{"formula": "hexagonal CaMg3Cu2", "sg": "P6/mmm", "xc": "r2SCAN", "mean Bader basin volume (Ca) [Å³]": 16.0, "mean Bader basin volume (Mg) [Å³]": 10.1, "mean Bader basin volume (Cu) [Å³]": 38.7}
{"formula": "MgRhCuZn", "sg": "F-43m", "xc": "r2SCAN", "colour CIELAB (L*)": 80, "colour CIELAB (a*)": 3, "colour CIELAB (b*)": 10, "colour CIELAB (C*)": 11}
{"formula": "tetragonal YPd5In2", "sg": "I4/mmm", "xc": "r2SCAN", "nearest neighbours (Pd–In) [Å]": 2.76, "nearest neighbours (Pd–Pd) [Å]": 2.93, "nearest neighbours (Y–Pd) [Å]": 2.93}
{"formula": "monoclinic BaNiRu2O8", "sg": "C2/m", "xc": "r2SCAN+U", "mean Bader charge (Ba) [e]": 1.70, "mean Bader charge (Ni) [e]": 1.42, "mean Bader charge (Ru) [e]": 2.11, "mean Bader charge (O) [e]": -0.92}